First-principles data

We ran HISS on AsSZr (#12) and found that its N(E) within ~0.4 eV of EF is 0.114 states/eV per atom.
When Ca3Y (P4/nmm) is calculated with DFT-LDA, the N(E) within ~0.4 eV of EF is 1.239 states/eV per atom.
When O5Ti2Zr3 (#12) is calculated with OFR2 (remark: doubtful: the average over energy may be far from the value at the Fermi level itself, and can even change the other way), the N(E) within ~0.4 eV of EF is 0.420 states/eV per atom.
When neutral Hf_Zn in Al4HfNi2Zn (#139) (32-atom supercell) is calculated with r²SCAN, the N(E) within ~0.4 eV of EF is 0.395 states/eV per atom.
We ran HSE on neutral v_Ti (14-fold site) in CoGa2Ti6 (#189) (27-atom supercell) and found that its N(E) within ~0.4 eV of EF is 0.732 states/eV per atom.
When a vanadium-on-niobium substitution in AuNb6Rh (#200) (on 1 of 24 sublattice sites) is calculated with r2SCAN+SOC, the N(E) within ~0.4 eV of EF is 0.976 states/eV per atom.
When ScSe7Y4 (#8) is calculated with HSE12s, the N(E) within ~0.4 eV of EF is 0.154 states/eV per atom.
When neutral H_i in PtSSe3Sn (#156) (24-atom supercell) is calculated with r2SCAN+D3(BJ), the N(E) within ~0.4 eV of EF is 0.264 states/eV per atom.
We ran r²SCAN on Ge_Sb (5-fold site) in Ca2InRh4Sb3 (#21) (on 1 of 9 sublattice sites) and found that its N(E) within ~0.4 eV of EF is 0.546 states/eV per atom.
We ran r²SCAN on Ga substituting for Al (next to 12 Al) in Cu2Al5 (R-3m) (1 in 35) and found that its N(E) within ~0.4 eV of EF is 0.327 states/eV per atom.
When Cr_Ta (6-fold site) in NTa (#189) (dopant: Cr, 16.7%) is calculated with TPSS, the N(E) within ~0.4 eV of EF is 0.325 states/eV per atom, the spin polarisation near the Fermi level is 58.39 %, the net spin magnetic moment per cell is 1.258 μB and the largest local spin magnetic moment μ_spin is 1.553 μB.
We ran HSEsol on neutral Pd_Te (site 2 of 2) in IrLa4PdTe2 (#10) (32-atom supercell) and found that its N(E) within ~0.4 eV of EF is 0.506 states/eV per atom.
When Ta_V (site 2 of 2) in Ir5MnV4 (#123) (dopant: Ta, 12.5%) is calculated with r²SCAN, the N(E) within ~0.4 eV of EF is 0.808 states/eV per atom and the spin polarisation near the Fermi level is 11.09 %.
When Ta_Sn in SnTi3 (#221) (on 1 of 8 sublattice sites) is calculated with r2SCAN+rVV10, the N(E) within ~0.4 eV of EF is 1.238 states/eV per atom.
We ran r²SCAN on Cu2FeRh (#119) and found that its N(E) within ~0.4 eV of EF is 0.491 states/eV per atom, its spin polarisation near the Fermi level is -36.69 % and its largest local spin magnetic moment μ_spin is 3.301 μB.
We ran r2SCAN+SOC on Pt3Se7TeZr (#156) and found that its N(E) within ~0.4 eV of EF is 0.228 states/eV per atom.
We ran r²SCAN on neutral v_Ti (site 1 of 2) in HfN6Ti3Zr2 (#10) (24-atom supercell) and found that its N(E) within ~0.4 eV of EF is 0.340 states/eV per atom.
We ran MGGAC on neutral v_Hf (8-fold site) in Hf4MoPd3 (#123) (32-atom supercell) and found that its N(E) within ~0.4 eV of EF is 0.788 states/eV per atom.
When Mg2MnIr5B2 (P4/mbm) is calculated with MS-B86bl (remark: not the ground state), the N(E) within ~0.4 eV of EF is 0.344 states/eV per atom, the spin polarisation near the Fermi level is 32.74 % and the largest local spin magnetic moment μ_spin is 2.945 μB.
We ran DFT-LDA on K_Sr in Pt3SnSr2 (#166) (on 1 of 8 sublattice sites) and found that its N(E) within ~0.4 eV of EF is 0.434 states/eV per atom.
When a neutral Pt interstitial in Hf2PtAl2 (P4/mbm) (40-atom cell) is calculated with MVS, the N(E) within ~0.4 eV of EF is 0.270 states/eV per atom.
When Al6Co5Ru (#12) is calculated with GGA-PBEsol, the N(E) within ~0.4 eV of EF is 0.363 states/eV per atom.
We ran rev-vdW-DF2 on Al_Mg in La4MgZn (#123) (on 1 of 4 sublattice sites) and found that its N(E) within ~0.4 eV of EF is 1.184 states/eV per atom.
We ran r²SCAN on Al_Pt (11-fold site) in Pt2Si (#157) (on 1 of 18 sublattice sites) and found that its N(E) within ~0.4 eV of EF is 0.190 states/eV per atom.
We ran HSE on neutral v_Zr (site 1 of 2) in HfN4TaZr2 (#156) (32-atom supercell) and found that its N(E) within ~0.4 eV of EF is 0.168 states/eV per atom.
When neutral C_i in Mg5Y (#155) (24-atom supercell) is calculated with MGGAC, the N(E) within ~0.4 eV of EF is 0.453 states/eV per atom.
We ran r²SCAN on Si_Ti in C11b PdTi2 (on 1 of 18 sublattice sites) and found that its N(E) within ~0.4 eV of EF is 0.725 states/eV per atom.
When neutral La_Ba in BaLaTe2 (#160) (28-atom supercell) is calculated with HISS, the N(E) within ~0.4 eV of EF is 0.453 states/eV per atom.
We ran r²SCAN on Hg_Ga (next to 2 Al and 3 Ga) in AlGa6La (#123) (on 1 of 24 sublattice sites) and found that its N(E) within ~0.4 eV of EF is 0.326 states/eV per atom.
We ran HSE on N5Ti6 (#12) and found that its N(E) within ~0.4 eV of EF is 0.329 states/eV per atom.
When Nb3Ta4 (#191) is calculated with HSE12s+SOC, the N(E) within ~0.4 eV of EF is 0.727 states/eV per atom.
When Rh_Nb in Nb3Se4 (#176) (on 1 of 12 sublattice sites) is calculated with GGA-PBEsol, the N(E) within ~0.4 eV of EF is 0.437 states/eV per atom.